When Mg₂ZrI₆ [P2₁/m, monoclinic] is calculated with r2SCAN+rVV10, the volume is 33.5 Å^3/atom.